r2SCAN+rVV10 run on Ni3AgGe (P-3, #147) finished: calculated band gap = 0.00 eV
r2SCAN run on NdIrSi3H (Cm, #8) (remark: 4f levels left out) finished: calculated band gap = 0.00 eV
HSE06 run on SrPdF4 (I4/mcm, #140) finished: calculated band gap = 3.61 eV
r2SCAN+rVV10 run on SnSb2Te4 (R-3m, #166) finished: calculated band gap = 0.34 eV